Simulation summary

At the r²SCAN level, Zr3C2Te (space group R3m) shows a mean atomic volume of 16.4 A^3/atom.